formula, space group, case, experiment, theory, result
YSi2NbO8, #119, -, -, MACE-MPA-0+D3(BJ) (machine-learned potential), lowest zone-center optical phonon frequency (negative if imaginary) 115.3 cm⁻¹
rock-salt strontium monoselenide, -, uniaxial strain ε = +2.4% along [001], "unstrained SrSe (Fm-3m): refractive index = 2.22 (at 589 nm); unstrained SrSe (rock-salt, Fm-3m): electronic permittivity = 4.9", DFT-PBEsol, lowest zone-center optical phonon frequency (negative if imaginary) 111.7 cm⁻¹; average ε∞ 5.358; isotropically averaged refractive index n(λ → ∞) 2.315; ne − no -0.012